Simulation summary

r²SCAN+D3(BJ) predicts that KrF₃ (P2₁/c, No. 14) (remark: without LO-TO splitting) has a highest optical phonon frequency at Γ of 583 cm⁻¹.
SevenNet-l3i5 (machine-learned potential) predicts that PdNiSn (P4/nmm, No. 129) (remark: without LO-TO splitting) has a highest optical phonon frequency at Γ of 235 cm⁻¹.
DFT (LDA) predicts that CsRbPdSi2 (P3m1) (remark: without LO-TO splitting) has a highest optical phonon frequency at Γ of 649 cm⁻¹.
DFT-PBEsol predicts that Hf₅C₄N (R-3m, No. 166) (remark: without LO-TO splitting) has a highest optical phonon frequency at Γ of 685 cm⁻¹.
SevenNet-l3i5 (machine-learned potential) predicts that CsMg₂Hg₂As₃ (Pmmm, No. 47) (remark: without LO-TO splitting) has a highest optical phonon frequency at Γ of 231 cm⁻¹.
DFT-HSE06 predicts that HfTiNbSn (P4mm, No. 99) (remark: without LO-TO splitting) has a highest optical phonon frequency at Γ of 259 cm⁻¹.
DFT-PBEsol gives Sc₂Ir₂Al (Immm, No. 71) (remark: without LO-TO splitting) a highest optical phonon frequency at Γ of 398 cm⁻¹.
DFT (LDA) gives ordered Cd₀.₂Hg₀.₈Se (I-4, No. 82) (remark: without LO-TO splitting) a highest optical phonon frequency at Γ of 208 cm⁻¹.